First-principles data

With r²SCAN+rVV10, we obtain for In1 Li1 Te2 in I222, No. 23 a net spin moment of 0.00 μ_B/atom.

With DFT-r2SCAN, we obtain for Cu2 Ge1 Se4 Sr1 in Ama2, No. 40 a net spin moment of 0.00 μ_B/atom.

Calculations on Ag3 Sb4 Y3 in I-43d, No. 220 with DFT-r2SCAN yield a net spin moment of 0.00 μ_B/atom.

With DFT-r2SCAN, we obtain for Bi2 O6 U1 in P-3m1, No. 164 a net spin moment of 0.00 μ_B/atom.

With DFT-PBE, we obtain for K1 N3 in R-3m, No. 166 a net spin moment of 0.00 μ_B/atom.

With DFT-r2SCAN, we obtain for Mo1 W2 in P-3m1, No. 164 a net spin moment of 0.00 μ_B/atom.

Calculations on C2 N3 Sc1 Te1 in Pmma, No. 51 with r²SCAN+rVV10 yield a net spin moment of 0.00 μ_B/atom.

Calculations on CdGeP2 in Pna21 with DFT-r2SCAN yield a net spin moment of 0.00 μ_B/atom.

With r²SCAN+rVV10, we obtain for Ge2 Te3 Tl2 in C2, No. 5 a net spin moment of 0.00 μ_B/atom.

With DFT-r2SCAN, we obtain for LuCuSi in P-6m2 a net spin moment of 0.00 μ_B/atom.

Calculations on Li1 Se2 Tl1 in I-4m2, No. 119 with r²SCAN+rVV10 yield a net spin moment of 0.00 μ_B/atom.

With DFT-r2SCAN, we obtain for BaMg2Ga2N4 in P4/m a net spin moment of 0.00 μ_B/atom.

With DFT-r2SCAN, we obtain for Ag2 Te2 Tl1 in I4/mmm, No. 139 a net spin moment of 0.00 μ_B/atom.

Calculations on B6 Mg1 Nb2 in P6/mmm, No. 191 with DFT-r2SCAN yield a net spin moment of 0.00 μ_B/atom.

With DFT-r2SCAN, we obtain for Hg1 Ni1 in Pm-3m, No. 221 a net spin moment of 0.00 μ_B/atom.

With DFT-HSE06, we obtain for half-Heusler MgAgAs a net spin moment of 0.00 μ_B/atom.